First-principles data

When AlBi3Ga3InSb2 [P1, #1] is calculated with r2SCAN+SOC (remark: doubtful: it includes the strain energy of another functional's geometry), the Ga3Al2Bi3Sb2–Ga3In2Bi3Sb2 mixing energy (C2 endmembers as reference) is 1.288 meV/atom.